Within DFT-r2SCAN, an O atom (bonded to 2 Ga; to 2 Ga and 1 Zn without the defect; 2.73 Å from the defect) at an O vacancy (charge +2; the missing O was bonded to 1 In, 1 Ga and 1 Zn; nearest metals In at 2.1 Å, Zn at 2.3 Å, Ga at 2.6 Å, Ga at 3.7 Å and Ga at 3.9 Å) in amorphous indium gallium zinc oxide with an atomic ratio of In:Ga:Zn = 1:2:1 (remark: not checked against measurements; a learned potential made the glass; without the cell's charged background, about 0.2 eV higher per unit of positive charge; with the core hole its sign may differ) is found to have an O 1s XPS binding energy shift (initial-state approximation) referenced to the mean of all O sites in the defect-free film of -0.28 eV and a ΔE<sub>B</sub>(O 1s, initial state) with respect to the same site in the defect-free cell of 0.10 eV.